{"compound": "gallium zinc oxide (amorphous, 5 Ga per 1 Zn)", "system": "Ga atom (bonded to 4 O; 3.60 Å from the defect) at an O vacancy holding two H (charge +2; as one H on metal and a hydroxyl; the missing O was bonded to 3 Ga; nearest metals Ga at 1.9 Å, Ga at 2.0 Å, Ga at 2.1 Å, Zn at 3.0 Å and Ga at 3.1 Å)", "method": "LAK on r2SCAN geometries", "remark": "such values missed their lab check; a learned potential made the glass", "⁷¹Ga quadrupolar coupling constant C_Q [MHz]": 14.6}
{"compound": "indium gallium oxide (amorphous, 1 In per 5 Ga)", "system": "Ga atom (with a share of the trapped electrons; neighbours O at 1.89, 1.91 and 1.92 Å; nearest metal Ga at 2.44 Å; 4.76 Å from the defect) at interstitial H (charge -1; as a hydroxyl; nearest metals Ga at 2.2 Å, In at 2.6 Å, Ga at 2.8 Å, Ga at 2.8 Å and Ga at 3.1 Å)", "method": "DFT (r2SCAN)", "remark": "such values missed their lab check; a learned potential made the glass; metals trap two of the electrons, and in HSE06 such forms are almost never as stable as charge +1; includes a lasting rearrangement of the glass", "⁷¹Ga quadrupolar coupling constant C_Q [MHz]": -29.2, "quadrupolar asymmetry": 0.16}
{"compound": "amorphous indium gallium zinc oxide with an atomic ratio of In:Ga:Zn = 1:4:1", "system": "Ga atom (bonded to 4 O; 3.57 Å from the defect) at interstitial H (charge +1; as a hydroxyl; nearest metals Ga at 2.3 Å, In at 2.8 Å, Ga at 3.0 Å, Zn at 3.1 Å and Ga at 3.2 Å)", "method": "LAK on r2SCAN geometries", "remark": "such values missed their lab check; a learned potential made the glass; includes a lasting rearrangement of the glass", "⁷¹Ga quadrupolar coupling constant C_Q [MHz]": 16.8}